DFT results

Within r2SCAN+SOC, the Sn(Pd)^{0} defect (site 1 of 3) in orthorhombic Pd4NiCuSn2 (Pmmm, no. 47) (32-atom cell, from the pure elements) (remark: doubtful: it includes the strain energy of another functional's geometry) is found to have an energy of formation of 1.7 eV.